Computed values

crystal, symmetry, system, functional, result
In5AsSb4, R-3m, under an applied pressure of 2 GPa, r²SCAN, mean atomic volume 26.3 Å³/atom
AlHf4C2Se, P-6m2, -, PET-MAD-S 1.6 (machine-learned potential), Hill-averaged shear modulus GH 113.4 GPa; polycrystalline Young's modulus (Hill) 267.8 GPa; C11 276.2 GPa; C12 58.10 GPa; C13 76.72 GPa; C33 284.4 GPa